Relaxed structures from a DFT study of the reaction O-H* + Ti(NMe2)4 → O-Ti(NMe2)3* + HNMe2 (first ligand exchange) on Si(111), with one OH on each top Si atom

They can include metastable forms, forms that only their symmetry keeps from distorting, and reference structures, such as a clean host or a free molecule. Many lattices were held, and may come from another functional. Learned potentials proposed many of the starting structures, and made any amorphous part.

A slab (8 C, 42 H, 4 N, 9 O, 54 Si and 1 Ti atoms), relaxed in r2SCAN+rVV10 with the first 27 atoms held:
118
Lattice="11.531 0 0 -5.7655 9.9861 0 0 0 30" pbc="T T F"
H 1.922 1.11 6
H 5.765 1.11 6
H 9.609 1.11 6
H 0 4.439 6
H 3.843 4.439 6
H 7.687 4.439 6
H -1.922 7.767 6
H 1.922 7.767 6
H 5.765 7.767 6
Si 1.922 1.11 7.495
Si 5.765 1.11 7.495
Si 9.609 1.11 7.495
Si 0 4.438 7.495
Si 3.844 4.438 7.495
Si 7.687 4.438 7.495
Si -1.922 7.767 7.495
Si 1.922 7.767 7.495
Si 5.766 7.767 7.495
Si 0 0 8.28
Si 3.844 0 8.28
Si 7.687 0 8.28
Si -1.922 3.329 8.28
Si 1.922 3.329 8.28
Si 5.766 3.329 8.28
Si -3.844 6.657 8.28
Si 0 6.657 8.28
Si 3.844 6.657 8.28
Si -0.002 0.01 10.627
Si 3.854 0.003 10.624
Si -1.907 3.343 10.624
Si 1.917 3.323 10.623
Si 5.755 3.346 10.625
Si 7.682 6.644 10.639
Si -0.022 6.66 10.634
Si 3.865 6.653 10.634
Si 1.925 9.967 10.611
Si 7.69 2.214 11.306
Si 0 2.223 11.44
Si 3.842 2.221 11.407
Si 1.92 5.554 11.356
Si -3.84 8.877 11.374
Si 0.006 8.878 11.426
Si 3.849 8.875 11.412
Si -1.936 5.547 11.471
Si 5.773 5.544 11.493
Si 7.693 2.197 13.608
Si 1.91 5.527 13.681
Si -3.834 8.851 13.708
Si -0.007 2.199 13.81
Si 3.846 2.198 13.759
Si 0.015 8.866 13.788
Si 3.855 8.854 13.766
Si -1.955 5.517 13.856
Si 5.774 5.51 13.894
Si 1.932 1.06 14.522
Si 5.81 1.126 14.492
Si 9.557 1.095 14.506
Si 0.018 4.435 14.54
Si 3.784 4.409 14.538
Si 1.94 7.712 14.515
Si -1.922 7.768 14.545
Si 7.685 4.296 14.629
Si 5.792 7.775 14.554
O 1.967 0.864 16.194
O 9.379 1.095 16.169
O 5.925 1.215 16.155
O 7.706 3.778 16.2
O 3.581 4.31 16.197
O 0.134 4.433 16.21
O 1.982 7.485 16.182
O -1.942 7.809 16.218
O 5.848 7.876 16.224
H 8.942 1.904 16.48
H 6.4 2.007 16.456
H 3.229 5.119 16.59
H 0.217 5.315 16.593
H -2.092 8.688 16.587
H 6.136 8.736 16.557
H 2.04 1.693 16.685
H 2.161 8.285 16.693
H 7.551 4.284 17.129
H 5.708 5.882 17.501
H -3.526 6.637 17.696
H -1.853 3.468 17.852
H 6.966 0.014 18.037
H 5.249 4.286 18.1
H 4.919 1.464 18.347
C 5.833 5.178 18.335
H -0.762 2.2 18.432
N 7.247 4.835 18.509
C -3.474 6.048 18.62
C -1.234 3.157 18.701
H -0.435 3.908 18.798
H -2.422 5.795 18.79
H 8.46 0.472 18.89
C 7.373 0.409 18.979
H 5.414 5.656 19.234
C 5.362 1.7 19.324
N 6.815 1.715 19.264
H -3.814 6.694 19.446
H 4.976 2.674 19.649
Ti 7.652 3.334 19.782
H 1.362 9.679 19.78
N 9.517 3.061 19.919
H 5.009 0.951 20.05
H -0.682 1.827 20.989
C -1.207 2.79 21.085
H -0.437 3.565 21.229
H 8.233 5.461 21.393
N 7.052 3.724 21.543
H 5.878 2.061 22.027
H 9.7 2.75 21.98
C 7.556 4.963 22.098
H 6.745 5.669 22.336
C 6.215 3.001 22.468
H 5.326 3.585 22.757
H 8.124 4.784 23.025
H 6.76 2.764 23.396

A slab (8 C, 42 H, 4 N, 9 O, 54 Si and 1 Ti atoms), relaxed in r2SCAN+rVV10 with the first 27 atoms held:
118
Lattice="11.531 0 0 -5.7655 9.9861 0 0 0 30" pbc="T T F"
H 1.922 1.11 6
H 5.765 1.11 6
H 9.609 1.11 6
H 0 4.439 6
H 3.843 4.439 6
H 7.687 4.439 6
H -1.922 7.767 6
H 1.922 7.767 6
H 5.765 7.767 6
Si 1.922 1.11 7.495
Si 5.765 1.11 7.495
Si 9.609 1.11 7.495
Si 0 4.438 7.495
Si 3.844 4.438 7.495
Si 7.687 4.438 7.495
Si -1.922 7.767 7.495
Si 1.922 7.767 7.495
Si 5.766 7.767 7.495
Si 0 0 8.28
Si 3.844 0 8.28
Si 7.687 0 8.28
Si -1.922 3.329 8.28
Si 1.922 3.329 8.28
Si 5.766 3.329 8.28
Si -3.844 6.657 8.28
Si 0 6.657 8.28
Si 3.844 6.657 8.28
Si -0.002 0.009 10.628
Si 3.854 0.003 10.624
Si -1.907 3.343 10.625
Si 1.918 3.323 10.623
Si 5.755 3.346 10.625
Si 7.682 6.644 10.639
Si -0.022 6.66 10.634
Si 3.865 6.654 10.635
Si 1.925 9.967 10.611
Si 7.691 2.214 11.307
Si 0.001 2.222 11.44
Si 3.842 2.221 11.408
Si 1.92 5.554 11.355
Si -3.839 8.876 11.374
Si 0.007 8.878 11.427
Si 3.849 8.875 11.414
Si -1.936 5.546 11.47
Si 5.773 5.544 11.492
Si 7.694 2.197 13.609
Si 1.91 5.526 13.679
Si -3.833 8.85 13.708
Si -0.005 2.199 13.81
Si 3.847 2.197 13.76
Si 0.015 8.865 13.788
Si 3.855 8.856 13.77
Si -1.955 5.517 13.856
Si 5.773 5.511 13.893
Si 1.933 1.059 14.523
Si 5.811 1.125 14.493
Si 9.559 1.098 14.509
Si 0.019 4.435 14.54
Si 3.783 4.409 14.536
Si 1.94 7.709 14.515
Si -1.921 7.768 14.546
Si 7.684 4.298 14.627
Si 5.793 7.775 14.555
O 1.968 0.862 16.195
O 9.385 1.105 16.171
O 5.929 1.21 16.156
O 7.704 3.779 16.2
O 3.577 4.312 16.195
O 0.133 4.436 16.21
O 1.979 7.473 16.181
O -1.939 7.807 16.219
O 5.85 7.873 16.224
H 8.945 1.913 16.48
H 6.399 2.005 16.459
H 3.227 5.122 16.587
H 0.228 5.319 16.59
H -2.09 8.686 16.588
H 6.148 8.728 16.559
H 2.039 1.69 16.687
H 2.148 8.27 16.699
H 7.545 4.286 17.115
H 5.679 5.854 17.48
H -3.565 6.649 17.676
H -1.879 3.468 17.876
H 7.05 0.036 18.03
H 5.236 4.271 18.121
C 5.811 5.175 18.332
H 4.962 1.426 18.354
H -0.754 2.251 18.501
N 7.227 4.853 18.519
C 8.02 6.079 18.611
C -1.247 3.208 18.733
H -0.467 3.981 18.792
H -2.458 5.844 18.793
H 8.527 0.52 18.897
C 7.441 0.433 18.978
H 5.384 5.674 19.217
C 5.401 1.674 19.33
N 6.853 1.724 19.268
H -3.866 6.737 19.42
H 4.991 2.638 19.654
Ti 7.643 3.364 19.796
H 1.441 9.691 19.772
N 9.512 3.146 19.96
H 5.067 0.917 20.058
H -0.64 2.01 21.078
C -1.199 2.957 21.132
H -0.457 3.764 21.238
H 8.062 5.556 21.383
N 7.002 3.745 21.545
H 5.934 2.015 22.035
H 9.711 2.935 22.031
C 7.409 5.025 22.086
H 6.548 5.677 22.298
C 6.196 2.982 22.466
H 5.264 3.509 22.727
H 7.972 4.901 23.026
H 6.737 2.798 23.408

A slab (8 C, 42 H, 4 N, 9 O, 54 Si and 1 Ti atoms), relaxed in r2SCAN+rVV10 with the first 27 atoms held:
118
Lattice="11.531 0 0 -5.7655 9.9861 0 0 0 30" pbc="T T F"
H 1.922 1.11 6
H 5.765 1.11 6
H 9.609 1.11 6
H 0 4.439 6
H 3.843 4.439 6
H 7.687 4.439 6
H -1.922 7.767 6
H 1.922 7.767 6
H 5.765 7.767 6
Si 1.922 1.11 7.495
Si 5.765 1.11 7.495
Si 9.609 1.11 7.495
Si 0 4.438 7.495
Si 3.844 4.438 7.495
Si 7.687 4.438 7.495
Si -1.922 7.767 7.495
Si 1.922 7.767 7.495
Si 5.766 7.767 7.495
Si 0 0 8.28
Si 3.844 0 8.28
Si 7.687 0 8.28
Si -1.922 3.329 8.28
Si 1.922 3.329 8.28
Si 5.766 3.329 8.28
Si -3.844 6.657 8.28
Si 0 6.657 8.28
Si 3.844 6.657 8.28
Si 3.855 0.005 10.628
Si 11.523 0.01 10.631
Si -1.905 3.349 10.621
Si 1.92 3.322 10.62
Si 5.751 3.347 10.621
Si 7.685 6.641 10.638
Si -0.026 6.664 10.639
Si 3.871 6.66 10.637
Si 1.924 9.96 10.611
Si 7.69 2.212 11.27
Si 1.922 5.556 11.335
Si 0.003 2.227 11.436
Si 3.84 2.223 11.42
Si -3.842 8.875 11.364
Si 0.005 8.882 11.447
Si 3.846 8.878 11.44
Si -1.936 5.547 11.486
Si 5.778 5.543 11.493
Si 7.693 2.196 13.555
Si 1.917 5.519 13.651
Si -3.842 8.842 13.693
Si -0.005 2.207 13.805
Si 3.844 2.199 13.779
Si 0.006 8.875 13.822
Si 3.85 8.863 13.812
Si -1.967 5.506 13.879
Si 5.8 5.493 13.89
Si 1.922 1.049 14.512
Si 9.547 1.131 14.501
Si 5.828 1.152 14.5
Si 0.029 4.447 14.536
Si 3.795 4.426 14.532
Si 1.927 7.69 14.511
Si -1.938 7.767 14.556
Si 5.793 7.756 14.553
Si 7.69 4.247 14.668
O 6.01 1.373 16.147
O 1.932 0.819 16.189
O 9.344 1.294 16.152
O 7.684 3.727 16.208
O 3.594 4.413 16.201
O 0.192 4.504 16.209
O 1.934 7.371 16.179
O -2.01 7.873 16.231
O 5.879 7.859 16.232
H 8.816 2.103 16.33
H 6.527 2.196 16.316
H 3.19 5.231 16.521
H 0.481 5.377 16.507
H -2.281 8.75 16.534
H 6.132 8.74 16.539
H 1.934 1.644 16.689
H 1.981 8.157 16.736
H 7.4 4.448 17.522
H 5.547 6.018 17.719
H -3.767 6.779 17.666
H 7.379 0.308 17.906
H 9.451 3.307 17.95
H 5.175 4.351 18.173
H 5.239 1.477 18.339
N 7.186 4.914 18.48
C 5.744 5.236 18.46
H -2.472 5.897 18.488
C -3.534 6.146 18.527
H -0.784 2.328 18.648
H -0.636 4.099 18.556
C -1.332 3.274 18.755
C 7.72 0.573 18.915
H 8.801 0.711 18.884
C 5.613 1.685 19.349
N 7.065 1.788 19.356
H 5.419 5.588 19.445
H -3.744 6.707 19.444
H 1.721 9.726 19.597
H 5.154 2.619 19.699
Ti 7.713 3.455 19.905
H 5.277 0.882 20.023
N -1.956 3.407 20.063
H -0.376 4.411 21.029
H -0.363 2.649 21.206
C -1.022 3.529 21.152
H 8.234 5.615 21.439
N 6.974 3.931 21.584
H 5.68 2.355 22.054
H -1.553 3.614 22.103
C 7.457 5.201 22.093
H 6.65 5.948 22.167
C 5.996 3.32 22.452
H 5.104 3.956 22.569
H 7.899 5.089 23.095
H 6.412 3.154 23.457

A slab (8 C, 42 H, 4 N, 9 O, 54 Si and 1 Ti atoms), relaxed in r2SCAN+rVV10 with the first 27 atoms held:
118
Lattice="11.531 0 0 -5.7655 9.9861 0 0 0 30" pbc="T T F"
H 1.922 1.11 6
H 5.765 1.11 6
H 9.609 1.11 6
H 0 4.439 6
H 3.843 4.439 6
H 7.687 4.439 6
H -1.922 7.767 6
H 1.922 7.767 6
H 5.765 7.767 6
Si 1.922 1.11 7.495
Si 5.765 1.11 7.495
Si 9.609 1.11 7.495
Si 0 4.438 7.495
Si 3.844 4.438 7.495
Si 7.687 4.438 7.495
Si -1.922 7.767 7.495
Si 1.922 7.767 7.495
Si 5.766 7.767 7.495
Si 0 0 8.28
Si 3.844 0 8.28
Si 7.687 0 8.28
Si -1.922 3.329 8.28
Si 1.922 3.329 8.28
Si 5.766 3.329 8.28
Si -3.844 6.657 8.28
Si 0 6.657 8.28
Si 3.844 6.657 8.28
Si 3.856 0.004 10.627
Si 11.524 0.011 10.631
Si -1.902 3.349 10.623
Si 1.919 3.322 10.62
Si 5.753 3.347 10.619
Si 7.686 6.64 10.638
Si -0.026 6.664 10.64
Si 3.871 6.659 10.638
Si 1.926 9.96 10.61
Si 7.692 2.212 11.268
Si 1.922 5.555 11.339
Si 0.004 2.225 11.443
Si 3.842 2.223 11.412
Si -3.842 8.875 11.359
Si 0.006 8.882 11.445
Si 3.847 8.877 11.439
Si -1.935 5.548 11.49
Si 5.778 5.543 11.491
Si 7.697 2.195 13.552
Si 1.917 5.514 13.657
Si -3.841 8.84 13.686
Si -0.001 2.202 13.816
Si 3.85 2.196 13.767
Si 0.008 8.873 13.819
Si 3.85 8.859 13.81
Si -1.967 5.506 13.885
Si 5.8 5.491 13.888
Si 1.936 1.045 14.508
Si 9.548 1.126 14.502
Si 5.831 1.151 14.494
Si 0.027 4.445 14.545
Si 3.798 4.419 14.528
Si 1.928 7.688 14.512
Si 5.795 7.755 14.549
Si -1.938 7.77 14.555
Si 7.687 4.245 14.668
O 6.004 1.375 16.141
O 1.984 0.811 16.186
O 9.332 1.281 16.152
O 7.671 3.72 16.206
O 3.599 4.387 16.198
O 0.188 4.505 16.217
O 1.933 7.382 16.18
O -2.017 7.896 16.228
O 5.888 7.86 16.227
H 8.802 2.088 16.328
H 6.52 2.2 16.31
H 3.195 5.202 16.526
H 0.462 5.383 16.517
H 6.152 8.739 16.53
H -2.308 8.773 16.513
H 2.064 1.635 16.684
H 1.985 8.174 16.729
H 7.362 4.441 17.52
H 5.545 6.051 17.704
H -3.747 6.761 17.652
H 7.284 0.301 17.915
H 9.357 3.206 17.988
H 5.129 4.403 18.191
H 5.16 1.497 18.305
H -0.723 4.018 18.545
N 7.157 4.915 18.475
C 5.725 5.277 18.457
H -2.473 5.843 18.465
C -3.527 6.123 18.513
H -0.874 2.252 18.715
C -1.418 3.204 18.786
C 7.616 0.568 18.927
H 8.7 0.693 18.908
C 5.516 1.705 19.322
N 6.969 1.791 19.355
H 5.417 5.656 19.438
H -3.713 6.692 19.43
H 1.601 9.727 19.61
H 5.061 2.646 19.658
Ti 7.636 3.449 19.912
H 5.157 0.909 19.993
N 9.496 3.392 20.09
H -0.439 4.416 21.007
C -1.097 3.548 21.171
H -0.45 2.663 21.263
H 8.164 5.605 21.445
N 6.873 3.943 21.574
H 5.546 2.39 22.027
H -1.624 3.683 22.118
C 7.367 5.208 22.086
H 6.571 5.967 22.137
C 5.867 3.354 22.424
H 4.982 4.004 22.514
H 7.787 5.095 23.097
H 6.256 3.191 23.441

A slab (8 C, 42 H, 4 N, 9 O, 54 Si and 1 Ti atoms), relaxed in r2SCAN+rVV10 with the first 27 atoms held:
118
Lattice="11.531 0 0 -5.7655 9.9861 0 0 0 30" pbc="T T F"
H 1.922 1.11 6
H 5.765 1.11 6
H 9.609 1.11 6
H 0 4.439 6
H 3.843 4.439 6
H 7.687 4.439 6
H -1.922 7.767 6
H 1.922 7.767 6
H 5.765 7.767 6
Si 1.922 1.11 7.495
Si 5.765 1.11 7.495
Si 9.609 1.11 7.495
Si 0 4.438 7.495
Si 3.844 4.438 7.495
Si 7.687 4.438 7.495
Si -1.922 7.767 7.495
Si 1.922 7.767 7.495
Si 5.766 7.767 7.495
Si 0 0 8.28
Si 3.844 0 8.28
Si 7.687 0 8.28
Si -1.922 3.329 8.28
Si 1.922 3.329 8.28
Si 5.766 3.329 8.28
Si -3.844 6.657 8.28
Si 0 6.657 8.28
Si 3.844 6.657 8.28
Si 0.008 0.02 10.635
Si 3.833 0.021 10.634
Si 7.683 -0.001 10.602
Si 1.92 3.303 10.629
Si 5.765 3.331 10.639
Si 9.601 3.337 10.647
Si -0.038 6.63 10.615
Si -3.825 6.666 10.644
Si 3.881 6.657 10.604
Si 1.936 5.551 11.27
Si -0.005 8.857 11.323
Si 7.684 2.205 11.409
Si 5.797 5.55 11.431
Si -3.844 8.887 11.442
Si 3.842 8.879 11.352
Si -0.017 2.232 11.468
Si 3.85 2.234 11.473
Si -1.944 5.535 11.521
Si 1.945 5.529 13.562
Si -0.013 8.814 13.634
Si 3.827 8.86 13.679
Si 7.661 2.166 13.756
Si 5.812 5.538 13.793
Si -3.843 8.879 13.81
Si -0.038 2.223 13.853
Si 3.85 2.227 13.863
Si -1.967 5.499 13.938
Si 1.911 7.704 14.401
Si 5.766 0.988 14.508
Si 0.095 4.49 14.517
Si 3.835 4.513 14.5
Si 5.725 7.779 14.512
Si 9.555 1.039 14.569
Si 1.9 1.114 14.587
Si -1.895 7.774 14.563
Si 7.622 4.302 14.712
O 5.81 0.588 16.122
O 0.5 4.651 16.135
O 1.889 7.437 16.076
O 9.458 0.729 16.206
O 3.745 4.785 16.16
O 5.539 7.821 16.182
O -1.7 7.937 16.216
O 1.855 1.051 16.264
O 7.442 4.023 16.308
H 0.793 5.549 16.355
H 3.301 5.62 16.368
H 5.214 8.677 16.496
H -1.291 8.785 16.452
H 1.776 8.244 16.595
H 1.705 1.913 16.672
H -1.767 3.958 16.72
H 5.959 1.308 16.799
H 9.105 1.43 16.805
H 6.033 5.686 17.134
H -0.666 2.673 17.249
H -3.178 6.166 17.417
C -1.425 3.394 17.585
H 3.925 1.706 17.667
H 4.33 3.424 17.681
H -4.204 7.537 17.842
N 6.418 5.626 18.077
C 7.595 6.515 18.121
C 4.474 2.484 18.219
N 8.991 2.729 18.23
Ti 7.213 3.552 18.208
N 5.889 2.141 18.307
H -0.912 4.093 18.264
H 5.421 0.126 18.698
H 5.029 7.082 18.728
H 7.12 0.556 18.936
H 10.032 1.04 18.941
H 4.535 5.392 18.991
C 5.38 6.083 19.008
C 6.096 0.913 19.062
H -3.524 6.508 19.132
H 4.011 2.569 19.215
C 9.486 1.913 19.33
H 8.67 1.565 19.964
H -1.343 2.476 19.962
H 5.792 6.113 20.017
H 5.901 1.053 20.135
H -2.291 4.66 20.08
N 7.295 3.853 20.151
H 5.347 3.233 20.654
C 8.424 4.491 20.788
C 6.248 3.635 21.12
H 8.154 5.468 21.228
H 8.819 3.877 21.615
H 5.965 4.565 21.645
H 6.57 2.927 21.904

A slab (8 C, 42 H, 4 N, 9 O, 54 Si and 1 Ti atoms), relaxed in r2SCAN+rVV10 with the first 27 atoms held:
118
Lattice="11.531 0 0 -5.7655 9.9861 0 0 0 30" pbc="T T F"
H 1.922 1.11 6
H 5.765 1.11 6
H 9.609 1.11 6
H 0 4.439 6
H 3.843 4.439 6
H 7.687 4.439 6
H -1.922 7.767 6
H 1.922 7.767 6
H 5.765 7.767 6
Si 1.922 1.11 7.495
Si 5.765 1.11 7.495
Si 9.609 1.11 7.495
Si 0 4.438 7.495
Si 3.844 4.438 7.495
Si 7.687 4.438 7.495
Si -1.922 7.767 7.495
Si 1.922 7.767 7.495
Si 5.766 7.767 7.495
Si 0 0 8.28
Si 3.844 0 8.28
Si 7.687 0 8.28
Si -1.922 3.329 8.28
Si 1.922 3.329 8.28
Si 5.766 3.329 8.28
Si -3.844 6.657 8.28
Si 0 6.657 8.28
Si 3.844 6.657 8.28
Si 0.009 0.019 10.635
Si 3.834 0.02 10.635
Si 7.684 -0.001 10.603
Si 1.919 3.302 10.629
Si 5.765 3.33 10.639
Si 9.601 3.336 10.647
Si -0.038 6.63 10.615
Si -3.825 6.666 10.644
Si 3.881 6.656 10.603
Si 1.935 5.551 11.269
Si -0.004 8.857 11.326
Si 7.683 2.205 11.411
Si 5.797 5.55 11.43
Si -3.842 8.888 11.444
Si 3.843 8.878 11.351
Si -0.017 2.231 11.469
Si 3.85 2.234 11.473
Si -1.943 5.534 11.52
Si 1.945 5.528 13.561
Si -0.011 8.814 13.638
Si 3.831 8.857 13.676
Si 7.661 2.165 13.759
Si 5.814 5.536 13.792
Si -3.841 8.88 13.812
Si -0.039 2.222 13.854
Si 3.85 2.227 13.863
Si -1.965 5.499 13.936
Si 1.915 7.703 14.401
Si 5.765 0.989 14.511
Si 0.095 4.489 14.516
Si 3.835 4.513 14.498
Si 5.729 7.777 14.512
Si 9.554 1.034 14.566
Si 1.899 1.116 14.589
Si -1.894 7.773 14.565
Si 7.625 4.304 14.711
O 5.804 0.592 16.126
O 0.501 4.651 16.134
O 1.903 7.436 16.076
O 9.452 0.718 16.201
O 3.743 4.787 16.157
O 5.545 7.814 16.183
O -1.701 7.931 16.218
O 1.854 1.057 16.266
O 7.446 4.034 16.31
H 0.8 5.546 16.354
H 3.305 5.627 16.363
H 5.226 8.672 16.499
H -1.289 8.776 16.458
H 1.816 8.245 16.597
H 1.693 1.919 16.671
H -1.764 3.947 16.701
H 5.951 1.314 16.802
H 9.1 1.422 16.801
H 6.04 5.691 17.142
H -0.662 2.658 17.221
H -3.183 6.195 17.449
C -1.421 3.377 17.562
H 3.915 1.716 17.697
H 4.33 3.431 17.675
H -4.224 7.546 17.902
N 6.415 5.622 18.089
C 4.473 2.501 18.229
N 8.995 2.707 18.203
Ti 7.222 3.548 18.203
H -0.907 4.071 18.245
C 7.584 6.519 18.159
N 5.887 2.15 18.31
H 5.403 0.141 18.71
H 5.009 7.061 18.744
H 7.109 0.553 18.93
H 10.019 0.997 18.889
H 4.521 5.364 18.974
C 5.363 6.059 19.013
C 6.09 0.921 19.065
H 4.02 2.607 19.227
H -3.541 6.494 19.171
C 9.493 1.877 19.29
H 8.68 1.538 19.934
H -1.318 2.424 19.916
H 5.76 6.078 20.028
H 5.908 1.065 20.14
N 7.335 3.844 20.145
H -2.241 4.625 20.054
H 5.383 3.253 20.668
C 8.485 4.453 20.774
C 6.298 3.632 21.126
H 8.235 5.425 21.236
H 8.886 3.819 21.582
H 6.04 4.56 21.666
H 6.618 2.909 21.897

A slab (8 C, 42 H, 4 N, 9 O, 54 Si and 1 Ti atoms), relaxed in r2SCAN+rVV10 with the first 27 atoms held:
118
Lattice="11.531 0 0 -5.7655 9.9861 0 0 0 30" pbc="T T F"
H 1.922 1.11 6
H 5.765 1.11 6
H 9.609 1.11 6
H 0 4.439 6
H 3.843 4.439 6
H 7.687 4.439 6
H -1.922 7.767 6
H 1.922 7.767 6
H 5.765 7.767 6
Si 1.922 1.11 7.495
Si 5.765 1.11 7.495
Si 9.609 1.11 7.495
Si 0 4.438 7.495
Si 3.844 4.438 7.495
Si 7.687 4.438 7.495
Si -1.922 7.767 7.495
Si 1.922 7.767 7.495
Si 5.766 7.767 7.495
Si 0 0 8.28
Si 3.844 0 8.28
Si 7.687 0 8.28
Si -1.922 3.329 8.28
Si 1.922 3.329 8.28
Si 5.766 3.329 8.28
Si -3.844 6.657 8.28
Si 0 6.657 8.28
Si 3.844 6.657 8.28
Si 0.004 0 10.633
Si -1.917 3.336 10.628
Si 1.929 3.344 10.627
Si 5.772 3.321 10.61
Si 0.004 6.644 10.633
Si -3.846 6.665 10.631
Si 3.834 6.664 10.634
Si -1.939 9.972 10.621
Si 1.934 9.985 10.624
Si 0.012 2.225 11.396
Si 3.85 2.21 11.368
Si 7.693 2.218 11.397
Si 5.76 5.539 11.374
Si -1.93 5.552 11.427
Si 0 8.876 11.362
Si 3.853 8.881 11.44
Si 1.927 5.552 11.466
Si -3.855 8.874 11.461
Si 0.03 2.208 13.74
Si 3.863 2.188 13.699
Si 7.697 2.198 13.744
Si 5.751 5.523 13.706
Si -0.01 8.852 13.692
Si -1.947 5.529 13.787
Si 1.93 5.532 13.85
Si -3.871 8.853 13.842
Si 3.845 8.87 13.808
Si 1.958 1.111 14.54
Si 5.777 1.064 14.49
Si 9.637 1.124 14.526
Si 3.877 4.372 14.536
Si 7.642 4.406 14.53
Si -1.906 7.754 14.537
Si 1.893 7.782 14.544
Si -0.025 4.408 14.551
Si 5.732 7.69 14.585
O 5.782 0.893 16.162
O 2.051 1.155 16.209
O 9.666 1.162 16.197
O 3.973 4.075 16.169
O -0.121 4.248 16.221
O 7.539 4.282 16.195
O 5.702 7.371 16.209
O -1.774 7.702 16.207
O 1.795 7.844 16.216
H 1.523 8.709 16.55
H 5.838 1.729 16.643
H 2.369 2 16.554
H 9.914 2.021 16.562
H 7.175 5.056 16.643
H -1.625 8.565 16.615
H -0.322 5.07 16.685
H 4.13 4.785 16.825
H 5.252 7.936 16.911
H -3.928 7.11 17.665
H -0.001 0.293 17.77
H 2.102 4.673 17.846
H 2.27 6.415 18.031
H 3.273 9.761 17.973
H -2.915 5.751 18.164
H -4.621 9.106 18.414
H 3.863 3.193 18.511
C 2.478 5.46 18.517
C -3.538 6.579 18.536
N 4.887 8.503 18.511
C 5.916 9.536 18.562
N 3.905 5.294 18.762
H 2.809 8.277 18.824
C 3.566 9.066 18.77
H -2.864 7.265 19.078
C 4.205 3.948 19.233
Ti 5.119 6.714 19.273
H 5.282 3.819 19.369
H 1.893 5.396 19.449
N 6.924 6.092 19.387
H 0.14 0.079 19.529
H 3.553 9.613 19.726
H 7.942 4.396 20.126
H 3.706 3.735 20.192
C 7.434 5.303 20.489
H -3.361 5.871 21.082
N 4.64 6.925 21.105
H 6.624 5 21.156
H 6.259 8.264 21.226
H 3 5.644 21.326
C 5.423 7.9 21.834
C 3.567 6.381 21.896
H 4.821 8.772 22.134
H 2.866 7.166 22.228
H 3.949 5.887 22.805
H 5.849 7.463 22.752

A slab (8 C, 42 H, 4 N, 9 O, 54 Si and 1 Ti atoms), relaxed in r2SCAN+rVV10 with the first 27 atoms held:
118
Lattice="11.531 0 0 -5.7655 9.9861 0 0 0 30" pbc="T T F"
H 1.922 1.11 6
H 5.765 1.11 6
H 9.609 1.11 6
H 0 4.439 6
H 3.843 4.439 6
H 7.687 4.439 6
H -1.922 7.767 6
H 1.922 7.767 6
H 5.765 7.767 6
Si 1.922 1.11 7.495
Si 5.765 1.11 7.495
Si 9.609 1.11 7.495
Si 0 4.438 7.495
Si 3.844 4.438 7.495
Si 7.687 4.438 7.495
Si -1.922 7.767 7.495
Si 1.922 7.767 7.495
Si 5.766 7.767 7.495
Si 0 0 8.28
Si 3.844 0 8.28
Si 7.687 0 8.28
Si -1.922 3.329 8.28
Si 1.922 3.329 8.28
Si 5.766 3.329 8.28
Si -3.844 6.657 8.28
Si 0 6.657 8.28
Si 3.844 6.657 8.28
Si -1.915 3.334 10.625
Si 1.92 3.315 10.607
Si 5.769 3.338 10.615
Si -0.011 6.671 10.626
Si 3.85 6.665 10.624
Si 7.681 6.661 10.635
Si -1.911 9.967 10.637
Si 1.923 9.978 10.634
Si 5.766 9.982 10.638
Si 1.917 5.541 11.332
Si 0.003 2.218 11.415
Si 3.852 2.213 11.363
Si 7.689 2.221 11.379
Si 5.762 5.548 11.426
Si -1.927 5.552 11.417
Si -3.843 8.877 11.441
Si 3.843 8.877 11.444
Si 0.016 8.874 11.473
Si 1.91 5.513 13.646
Si 3.865 2.191 13.691
Si 7.691 2.203 13.716
Si 0.018 2.197 13.77
Si -1.926 5.525 13.773
Si 5.747 5.533 13.786
Si -3.841 8.854 13.809
Si 3.847 8.859 13.815
Si 0.04 8.844 13.863
Si 1.967 1.102 14.525
Si 5.777 1.116 14.531
Si 9.605 1.111 14.523
Si 0.018 4.423 14.512
Si 3.795 4.395 14.474
Si 7.675 4.4 14.526
Si -1.912 7.732 14.572
Si 1.972 7.652 14.581
Si 5.762 7.741 14.594
O 3.612 4.284 16.137
O 2.082 1.1 16.195
O 9.566 1.121 16.194
O 5.746 1.193 16.199
O 7.669 4.222 16.197
O 0.082 4.394 16.184
O 2.055 7.193 16.179
O -1.922 7.592 16.243
O 5.735 7.564 16.241
H 3.176 5.066 16.505
H 2.395 1.94 16.56
H 9.603 2.007 16.577
H 5.987 2.054 16.564
H 0.214 5.264 16.582
H 7.68 5.054 16.685
H -1.974 8.433 16.714
H 2.353 7.75 16.943
H 5.582 8.308 16.863
H 0.982 9.446 17.641
H 0.168 1.007 17.766
H 4.549 6.204 17.864
H -3.922 9.087 17.858
H 8.229 0.302 18.062
H 0.642 7.158 18.336
C 1.739 9.559 18.43
C -0.198 0.573 18.704
H 5.7 5.139 18.659
H 7.131 7.588 18.686
N 2.388 8.288 18.732
C -4.467 8.677 18.72
N 5.674 9.104 18.7
H 10.29 0.885 18.831
H 3.963 4.805 18.799
C 4.711 5.612 18.774
C 1.401 7.287 19.123
H 1.879 6.32 19.302
H 1.225 9.975 19.312
H 0.385 1.005 19.534
Ti 4.169 8.23 19.56
H -3.951 9.032 19.628
N 4.644 6.447 19.955
H 0.862 7.577 20.04
H 5.881 5.265 21.184
C 4.883 5.731 21.181
H 4.149 4.921 21.324
N 3.999 9.05 21.266
H 1.913 8.899 21.435
H 6.075 9.328 21.426
H 4.815 6.409 22.034
C 2.773 9.269 21.997
C 5.16 9.515 21.993
H 8.376 0.353 22.201
H 10.869 0.609 22.202
H 2.79 8.752 22.97
H 5.254 9.001 22.963
